Simulation summary

2H-aluminum monophosphide, biaxially strained by +2% in the (0001) plane
functional: PBE
energy difference ΔE with respect to the unstrained lattice: 9.343 meV/atom
mean in-plane stress (negative in compression): 3.420 GPa

lithium manganese arsenate (LiMnAsO4) [I-4, no. 82], uniaxial strain ε = +0.8% along [001]
functional: PET-OMat-S (machine-learned potential)
energy difference ΔE with respect to the unstrained lattice: 0.052 meV/atom
longitudinal stress in uniaxial tension (+) or compression (−): 0.159 GPa

Bi2LaLi3 [P-3m1, no. 164], (0001) plane strained biaxially by +2%, remaining dimensions unchanged
functional: PBEsol
energy difference ΔE with respect to the unstrained lattice: 5.121 meV/atom
mean in-plane stress (negative in compression): 1.847 GPa

Al2ZrO5 [Cmcm], +2.25% shear strain between [100] and [001]
functional: MACE-MPA-0 (machine-learned potential)
energy difference ΔE with respect to the unstrained lattice: 1.861 meV/atom
shear stress: 2.289 GPa

MoS2, sheet, -1.6% biaxial strain in its plane
functional: GFN1-xTB (tight binding)
energy difference ΔE with respect to the unstrained lattice: 5.524 meV/atom
average in-plane stress σ2D (+ tensile, − compressive): -1.841 N/m

Li2NaH3 [P-3m1, no. 164], uniaxial strain ε = +2% along [11-20]
functional: MACE-MPA-0 (machine-learned potential)
energy difference ΔE with respect to the unstrained lattice: 0.868 meV/atom
longitudinal stress in uniaxial tension (+) or compression (−): 1.379 GPa

ordered SrZr0.5Ti0.5O3 [Fm-3m, no. 225], uniaxial strain ε = +1% along [111]
functional: rigid-ion Morse (force field)
energy difference ΔE with respect to the unstrained lattice: 0.967 meV/atom
longitudinal stress in uniaxial tension (+) or compression (−): 2.363 GPa

KMgAs [P4/nmm], -1.5% biaxial strain in the (100) plane
functional: PET-OMAD-S (machine-learned potential)
energy difference ΔE with respect to the unstrained lattice: 2.434 meV/atom
mean in-plane stress (negative in compression): -1.023 GPa

CdPbSe2 [R-3m, no. 166], (0001) plane strained biaxially by +3%, remaining dimensions unchanged
functional: SevenNet-0 (machine-learned potential)
energy difference ΔE with respect to the unstrained lattice: 16.08 meV/atom
mean in-plane stress (negative in compression): 2.995 GPa

ordered PbZr0.5Ti0.5O3 [I4mm, no. 107], uniaxial strain ε = +2% along [100]
functional: PBE
energy difference ΔE with respect to the unstrained lattice: 2.501 meV/atom
longitudinal stress in uniaxial tension (+) or compression (−): 2.974 GPa

Ge2As2Te5 [P-3m1, no. 164], uniaxial strain ε = +1% along [11-20]
functional: rev-vdW-DF2
energy difference ΔE with respect to the unstrained lattice: 0.578 meV/atom
longitudinal stress in uniaxial tension (+) or compression (−): 0.673 GPa

CoRh7Ru6 [P3m1, no. 156], (0001) plane strained biaxially by +2%, remaining dimensions unchanged
functional: MACE-MPA-0 (machine-learned potential)
energy difference ΔE with respect to the unstrained lattice: 24.41 meV/atom
mean in-plane stress (negative in compression): 13.28 GPa

ordered Ga0.5Al0.5P [P3m1, no. 156], [11-20] axis strained by -3%, remaining dimensions unchanged
functional: PET-OMat-S+D3(BJ) (machine-learned potential)
energy difference ΔE with respect to the unstrained lattice: 9.211 meV/atom
longitudinal stress in uniaxial tension (+) or compression (−): -4.959 GPa

tetrataenite (FeNi), (001) plane strained biaxially by -4.5%, remaining dimensions unchanged
functional: EAM (force field)
energy difference ΔE with respect to the unstrained lattice: 108.6 meV/atom
mean in-plane stress (negative in compression): -42.59 GPa

B2 iron monoaluminide, uniaxial strain ε = +1% along [001]
functional: EAM (force field)
energy difference ΔE with respect to the unstrained lattice: 0.182 meV/atom
longitudinal stress in uniaxial tension (+) or compression (−): 0.398 GPa

ordered GaAs0.8Sb0.2 [R3m, no. 160], biaxially strained by -3% in the (10-10) plane
functional: MACE-MPA-0 (machine-learned potential)
energy difference ΔE with respect to the unstrained lattice: 16.17 meV/atom
mean in-plane stress (negative in compression): -3.609 GPa

tetragonal barium metatitanate, biaxially strained by +1% in the (001) plane
functional: PBEsol
energy difference ΔE with respect to the unstrained lattice: 2.224 meV/atom
mean in-plane stress (negative in compression): 2.966 GPa

InGaSe2, sheet, -0.8% uniaxial strain in its plane, at right angles to a shortest lattice vector
functional: PBE
energy difference ΔE with respect to the unstrained lattice: 0.452 meV/atom
2D uniaxial stress σ (positive in tension): -0.440 N/m

tantalum(III) nitride (TaN) [I41md, no. 109], (110) plane strained biaxially by -1.5%, remaining dimensions unchanged
functional: PET-OMat-S (machine-learned potential)
energy difference ΔE with respect to the unstrained lattice: 13.29 meV/atom
mean in-plane stress (negative in compression): -13.31 GPa

beta-trisilicon tetranitride [P63/m, no. 176], biaxially strained by +3.6% in the (0001) plane
functional: GFN1-xTB (tight binding)
energy difference ΔE with respect to the unstrained lattice: 35.92 meV/atom
mean in-plane stress (negative in compression): 13.56 GPa

La2YLuO6 [Pm], +3% uniaxial strain along [100], other dimensions held
functional: MACE-MPA-0 (machine-learned potential)
energy difference ΔE with respect to the unstrained lattice: 5.651 meV/atom
longitudinal stress in uniaxial tension (+) or compression (−): 3.966 GPa

HgZnTe2 [P3m1], +1.5% biaxial strain in the (0001) plane
functional: PBE
energy difference ΔE with respect to the unstrained lattice: 3.189 meV/atom
mean in-plane stress (negative in compression): 1.047 GPa

Hf2Zr4CB5 [P3m1], -3% uniaxial strain along [0001]
functional: PET-OMat-S (machine-learned potential)
energy difference ΔE with respect to the unstrained lattice: 4.970 meV/atom
longitudinal stress in uniaxial tension (+) or compression (−): -3.652 GPa

rutile titanium(IV) oxide [P42/mnm, no. 136], (100) plane strained biaxially by +2.4%, remaining dimensions unchanged
functional: PBEsol
energy difference ΔE with respect to the unstrained lattice: 18.79 meV/atom
mean in-plane stress (negative in compression): 12.00 GPa

TiCoF6 [Fm-3m, no. 225], (001) plane strained biaxially by -4.5%, remaining dimensions unchanged
functional: r²SCAN
remark: not the ground state; doubtful: the cells may be in different spin or electronic states, so their differences needn't come from the stated change
energy difference ΔE with respect to the unstrained lattice: 15.15 meV/atom

GeSi2N4 [P21/m], +3% biaxial strain in the (001) plane, other dimensions held
functional: PET-OMat-S (machine-learned potential)
energy difference ΔE with respect to the unstrained lattice: 29.60 meV/atom
mean in-plane stress (negative in compression): 13.14 GPa

In6Se7 [P21/m, no. 11], (001) plane strained biaxially by +2.4%, remaining dimensions unchanged
functional: r²SCAN
energy difference ΔE with respect to the unstrained lattice: 8.864 meV/atom
mean in-plane stress (negative in compression): 2.161 GPa

MgCd2Se3 [P3m1, no. 156], uniaxial strain ε = +3% along [1-100]
functional: PET-OMAD-S (machine-learned potential)
energy difference ΔE with respect to the unstrained lattice: 3.110 meV/atom
longitudinal stress in uniaxial tension (+) or compression (−): 1.273 GPa

ordered InAs0.75P0.25 [P-43m, no. 215], uniaxial strain ε = +0.75% along [001]
functional: PBE
energy difference ΔE with respect to the unstrained lattice: 0.160 meV/atom
longitudinal stress in uniaxial tension (+) or compression (−): 0.325 GPa

ordered Ge0.625Si0.375 [P3m1, no. 156], uniaxial strain ε = +1.2% along [1-100]
functional: Tersoff (force field)
energy difference ΔE with respect to the unstrained lattice: 1.384 meV/atom
longitudinal stress in uniaxial tension (+) or compression (−): 1.714 GPa

barium fluorogermanate (BaGeF6) [R-3m, no. 166], biaxially strained by +2.4% in the (0001) plane
functional: TPSS
energy difference ΔE with respect to the unstrained lattice: -0.630 meV/atom
mean in-plane stress (negative in compression): 2.034 GPa

NaAlTe2 [I4/mcm], -1.5% biaxial strain in the (001) plane
functional: PET-OMAD-S (machine-learned potential)
energy difference ΔE with respect to the unstrained lattice: 1.389 meV/atom
mean in-plane stress (negative in compression): -0.641 GPa